Q: What does the study of adsorption in HSE06 (starting from r²SCAN's structures) give for the (101) Cu3As surface (space group No. 139)?
A: The DFT-HSE06 adsorption energy of atomic sulfur is -0.09 eV.